{"compound": "Han purple (BaCuSi₂O₆)", "space_group": "I4/mmm, #139", "method": "HSE06", "computed bandgap [eV]": 4.30}
{"compound": "MnGa3Nb11WO36", "space_group": "P1", "method": "HSE06", "computed bandgap [eV]": 2.84}
{"compound": "trigonal Y₂KPTe₂", "space_group": "P3̄m1, #164", "method": "HSE06", "computed bandgap [eV]": 0.75}
{"compound": "orthorhombic indium oxychloride (InOCl)", "space_group": "Pmmn, #59", "method": "HSE06", "computed bandgap [eV]": 4.01}
{"compound": "hexagonal Cu₂GeO₃", "space_group": "P6₃/mmc, #194", "method": "HSE06", "computed bandgap [eV]": 2.94}
{"compound": "orthorhombic VNaK₂Se₄", "space_group": "Fddd, #70", "method": "r²SCAN+rVV10", "computed bandgap [eV]": 1.43}
{"compound": "monoclinic W₃S₁₁", "space_group": "P2₁/m, #11", "method": "r²SCAN+rVV10", "computed bandgap [eV]": 0.16}
{"compound": "high-temperature lanthanum borate", "method": "HSE06", "computed bandgap [eV]": 6.24}
{"compound": "strontium oxyapatite (Sr₁₀O₂₅P₆)", "method": "r2SCAN", "computed bandgap [eV]": 2.93}
{"compound": "orthorhombic HgOS", "space_group": "Ama2, #40", "method": "HSE06", "computed bandgap [eV]": 3.00}
{"compound": "orthorhombic MoW₂Ta", "space_group": "Immm, #71", "method": "r2SCAN", "computed bandgap [eV]": 0.00}
{"compound": "orthorhombic ZnSbO₃F", "space_group": "Pca2₁, #29", "method": "r²SCAN+rVV10", "computed bandgap [eV]": 1.04}
{"compound": "rhombohedral AlZnAsS", "space_group": "R3m, #160", "method": "r²SCANh", "computed bandgap [eV]": 2.38}
{"compound": "BiMgSbO6", "space_group": "P-421m", "method": "HSE06", "computed bandgap [eV]": 1.64}
{"compound": "orthorhombic Cu₃Bi₂LaO₃Se₃", "space_group": "Pmmn, #59", "method": "r2SCAN", "computed bandgap [eV]": 1.18}
{"compound": "orthorhombic Hf₃MnSe₇", "space_group": "Pnma, #62", "method": "HSE06", "computed bandgap [eV]": 1.18}